{"formula": "gas-phase reaction MoH2(EtCp)2 → MoH2(EtCp) + EtCp", "xc": "optB88-vdW//PBE0-D3(BJ)", "remark": "not checked against measurements; a ground state's spin is unsure", "reaction enthalpy at 298 K [kJ/mol]": 488.6}